| Formula | System | Theory | min. d(N–Cu), adsorbate N to surface Cu [Å] |
|---|---|---|---|
| N,N'-diisopropylacetamidine adsorbed on bare Cu(111) | molecular adsorption, coverage 0.67 nm⁻² | vdW-DF2 | 2.35 |